When hexagonal aluminium nitride (AlN) (P6₃mc, hexagonal) (hexagonal wurtzite, one-dimensional strain perpendicular to (11-20), lateral cell dimensions kept constant) is calculated with r2SCAN meta-GGA (remark: past the first instability in r2SCAN), the distance between the Al-N neighbours that the load stretches most (at 24% tensile strain) is 2.173 Å, the distance between the Al-N neighbours that the load stretches most (at 27% tensile strain) is 2.218 Å, the distance between the Al-N neighbours that the load stretches most (at 30% tensile strain) is 2.267 Å, the distance between the Al-N neighbours that the load stretches most (at 33% tensile strain) is 2.315 Å and the distance between the Al-N neighbours that the load stretches most (at 36% tensile strain) is 2.364 Å.